Simulation summary

## Sn₃Mg₂O₈ (space group No. 12), lattice fixed to that of Mg₂Ru₃O₈
PBEsol results
arithmetic mean of the Voigt and Reuss shear moduli: 42.93 GPa
isotropic Young's modulus in the Voigt–Reuss–Hill (VRH) scheme: 121.0 GPa
VRH Poisson's ratio: 0.409
longitudinal sound velocity v_l (polycrystalline): 6.628 km/s
transverse acoustic velocity v_T in polycrystalline form: 2.601 km/s

## AgCu₃ (space group No. 194)
MACE-MPA-0 (machine-learned potential) results
arithmetic mean of the Voigt and Reuss shear moduli: 32.87 GPa
isotropic Young's modulus in the Voigt–Reuss–Hill (VRH) scheme: 90.01 GPa
C11: 161.4 GPa
C12: 106.6 GPa
C13: 75.99 GPa
C33: 193.6 GPa

## AuKSe₂O₈ (space group No. 2)
PBEsol results
arithmetic mean of the Voigt and Reuss shear moduli: 5.27 GPa
isotropic Young's modulus in the Voigt–Reuss–Hill (VRH) scheme: 13.56 GPa
VRH Poisson's ratio: 0.288
longitudinal sound velocity v_l (polycrystalline): 2.114 km/s
transverse acoustic velocity v_T in polycrystalline form: 1.154 km/s

## TiBa₃O₅ (space group No. 215)
PBEsol results
arithmetic mean of the Voigt and Reuss shear moduli: 21.60 GPa
isotropic Young's modulus in the Voigt–Reuss–Hill (VRH) scheme: 59.21 GPa
C11: 99.16 GPa
C12: 64.75 GPa
C44: 25.16 GPa

## NaAuS2 (space group C2/m)
MACE-MPA-0 (machine-learned potential) results
arithmetic mean of the Voigt and Reuss shear moduli: 10.76 GPa
isotropic Young's modulus in the Voigt–Reuss–Hill (VRH) scheme: 28.91 GPa
VRH Poisson's ratio: 0.343
longitudinal sound velocity v_l (polycrystalline): 3.055 km/s
transverse acoustic velocity v_T in polycrystalline form: 1.494 km/s
Debye characteristic temperature from elastic data: 172.1 K

## Cu3Bi (space group I4/mmm), on the lattice of Ni3Bi
PET-OMat-S (machine-learned potential) results
arithmetic mean of the Voigt and Reuss shear moduli: 18.12 GPa
isotropic Young's modulus in the Voigt–Reuss–Hill (VRH) scheme: 52.47 GPa
C11: 202.3 GPa
C12: 131.7 GPa
C13: 157.1 GPa
C33: 213.6 GPa

## AlCu₂Eu (space group No. 166)
HSE06 results
remark: doubtful: differences from other cells or methods may come from unequal k-meshes, smearings or other settings
arithmetic mean of the Voigt and Reuss shear moduli: 24.05 GPa
isotropic Young's modulus in the Voigt–Reuss–Hill (VRH) scheme: 62.39 GPa
C11: 118.0 GPa
C12: 50.69 GPa
C44: 14.07 GPa

## Ni₄Ti (space group No. 166)
PET-OMat-S (machine-learned potential) results
arithmetic mean of the Voigt and Reuss shear moduli: 50.83 GPa
isotropic Young's modulus in the Voigt–Reuss–Hill (VRH) scheme: 138.4 GPa
C11: 250.2 GPa
C12: 124.4 GPa
C13: 105.8 GPa
C33: 335.6 GPa

## Ru₃Co₂Sc₆ (space group No. 71)
SevenNet-l3i5 (machine-learned potential) results
arithmetic mean of the Voigt and Reuss shear moduli: 30.09 GPa
isotropic Young's modulus in the Voigt–Reuss–Hill (VRH) scheme: 81.94 GPa
VRH Poisson's ratio: 0.362
longitudinal sound velocity v_l (polycrystalline): 4.856 km/s
transverse acoustic velocity v_T in polycrystalline form: 2.261 km/s
Debye characteristic temperature from elastic data: 290.8 K

## C4Cl3CoO4Ge (space group R3), on the lattice of C4Cl3CoO4Si
r2SCAN+D3(BJ) results
arithmetic mean of the Voigt and Reuss shear moduli: 4.43 GPa
isotropic Young's modulus in the Voigt–Reuss–Hill (VRH) scheme: 11.65 GPa
C11: 17.12 GPa
C12: 9.51 GPa
C13: 3.04 GPa

## Mg3NbIr4 (space group I4/mmm)
PET-OMat-S (machine-learned potential) results
arithmetic mean of the Voigt and Reuss shear moduli: 83.88 GPa
isotropic Young's modulus in the Voigt–Reuss–Hill (VRH) scheme: 215.4 GPa
maximum zone-centre phonon frequency ω_max of the modelled cell: 357.0 cm⁻¹
ΔE vs. P4/mmm order: 22.80 meV/atom
VRH Poisson's ratio: 0.284
longitudinal sound velocity v_l (polycrystalline): 4.707 km/s

## Ni₇PdPtMn₃ (space group No. 47)
SevenNet-l3i5 (machine-learned potential) results
arithmetic mean of the Voigt and Reuss shear moduli: 68.21 GPa
isotropic Young's modulus in the Voigt–Reuss–Hill (VRH) scheme: 181.8 GPa
VRH Poisson's ratio: 0.332
longitudinal sound velocity v_l (polycrystalline): 5.217 km/s
transverse acoustic velocity v_T in polycrystalline form: 2.614 km/s
Debye characteristic temperature from elastic data: 379.6 K

## Ag3Ni (space group P4/mmm)
PET-OMat-S (machine-learned potential) results
arithmetic mean of the Voigt and Reuss shear moduli: 27.01 GPa
isotropic Young's modulus in the Voigt–Reuss–Hill (VRH) scheme: 74.64 GPa
C11: 146.2 GPa
C12: 67.22 GPa
C13: 101.8 GPa
C33: 113.6 GPa

## GeSeS (space group No. 115)
vdW-DF-cx results
remark: doubtful: the cell is unstable against strain in DFT
arithmetic mean of the Voigt and Reuss shear moduli: 13.56 GPa
isotropic Young's modulus in the Voigt–Reuss–Hill (VRH) scheme: 35.51 GPa
C11: 103.7 GPa
C12: 9.27 GPa
C13: 16.17 GPa
C33: 30.24 GPa

## InAlLa₂O₆ (space group No. 148)
SevenNet-0 (machine-learned potential) results
arithmetic mean of the Voigt and Reuss shear moduli: 50.03 GPa
isotropic Young's modulus in the Voigt–Reuss–Hill (VRH) scheme: 134.9 GPa
C11: 240.9 GPa
C12: 126.7 GPa
C13: 88.60 GPa
C33: 246.6 GPa

## MoW₅Nb₄ (space group No. 123)
PET-OMat-S (machine-learned potential) results
arithmetic mean of the Voigt and Reuss shear moduli: 73.94 GPa
isotropic Young's modulus in the Voigt–Reuss–Hill (VRH) scheme: 200.9 GPa
C11: 373.2 GPa
C12: 170.8 GPa
C13: 169.2 GPa
C33: 366.0 GPa